DFT results

Within RPBE//rev-vdW-DF2, Al–CH<sub>3</sub>CH(CH<sub>2</sub>)CH<sub>3</sub> bond scission in Al(CH<sub>3</sub>CH(CH<sub>2</sub>)CH<sub>3</sub>)2Cl* yielding Al(CH<sub>3</sub>CH(CH<sub>2</sub>)CH<sub>3</sub>)Cl* and CH<sub>3</sub>CH(CH<sub>2</sub>)CH<sub>3</sub>* on the Al/Ru-terminated RuAl(110) slab (remark: this method puts whole depositions too far uphill) is found to have a reaction energy relative to isolated adsorbed species, without coadsorbate interactions of -0.24 eV.

The Ni<sub>Zr</sub> defect in monoclinic zirconium oxide (charge +1, spin 1/2, about C1 symmetry, nucleus: Zr with 7 O at 2.03 to 2.47 Å, 2.47 Å from the atom with the most spin) was studied in DD-PBE0 on HSE06 geometries (remark: not checked against measurements; a lower, rearranged state exists), where its quadrupolar coupling constant of ⁹¹Zr equals -52.5 MHz.

Within optB88-vdW//rev-vdW-DF2, the reaction SiHCl* → SiH* + Cl* on Ni/Si-terminated NiSi(010) (axes b < a < c) (remark: the same calculation in rev-vdW-DF2 missed its lab check; the saddle is mainly another motion than the bond's breaking) is found to have an E<sub>TS</sub> − E<sub>IS</sub>, with the adsorbed reactant as initial state of 0.40 eV.

Within HISS + one-dimensional multiphonon theory with HSE06 coupling, the Co<sub>Ga</sub> defect in monoclinic gallia (on the Ga site with 6 O neighbours at a mean 2.00 Å, net spin 2 μB at charge 0 and 3 μB at charge -1, in a metastable form at charge 0) (remark: a lower electronic state was found; the host also self-traps holes; from an extrapolated curve; other routes probably dominate; such values missed their lab check badly, and real capture can be far faster) is found to have a direct multiphonon hole capture cross-section at 300 K, charge state -1 of 2.6e-17 cm².

The C<sub>O</sub> defect in hafnium dioxide (HfO<sub>2</sub>) (No. 29) (on the O site with 4 Hf neighbours at a mean 2.18 Å, net spin 1 μB at charge -1 and 0 μB at charge -2) was studied in HSE (remark: from an extrapolated curve; such barriers missed their lab check, and real ones can be far lower), where its ΔE<sub>b</sub> for hole capture, q = -2 (classical, from potential energy curves along the configuration coordinate) equals 1.13 eV.

O on N's site next to Y on Al's site in wurtzite AlN (P63mc) (charge -1, C1 but nearly Cs symmetry, atom: the defect's O, with 3 Al and 1 Y as neighbours) was studied in r²SCAN, where its single-atom spring constant k<sub>max</sub> along the stiffest direction with all other atoms clamped equals 33.3 eV/Å², its intermediate principal value of the onsite force-constant tensor Φ<sub>ii</sub> (all other atoms clamped) equals 18.0 eV/Å² and its self-force constant along the softest principal axis with the rest of the lattice frozen equals 13.2 eV/Å².

The etch step (*O)2SiF2 + Cl(g) → (*O)SiClF2 + *O• (Cl• breaking the Si-O back bond, from the Si side; once the site has reacted with 1 HF) on amorphous SiO2 with 4.1 F per nm² (at a site where one Si atom starts bonded to F at 1.56, F at 1.57, O at 1.60, O at 1.60 Å, 1.45 nm² cell) was studied in HSE06-D3(BJ)//r2SCAN+rVV10 (remark: not checked against measurements; one patch of a glass that a learned potential made; one site of one small amorphous model; the surface is metastable, as it has a lower form; without the halogen atom's spin-orbit coupling), where its ΔE<sub>ads</sub> before reaction (negative if bound) equals -0.30 eV.

Within HSE06 on r2SCAN geometries, Be on Si's site at the Si core of the 90° Shockley partial in SiC (F-43m) (Burgers vector 1/6⟨112⟩, line along ⟨110⟩, glide plane (111), core structure: glide set, with the double-period reconstruction, one defect per 12.3 Å of line) (remark: the same calculation in r2SCAN missed its lab check in Si) is found to have a binding energy to the dislocation (positive = attractive) at a Fermi level 0.64 eV above the VBM of 4.08 eV and a binding energy to the dislocation (positive = attractive) at a Fermi level 2.23 eV above the VBM of 0.95 eV.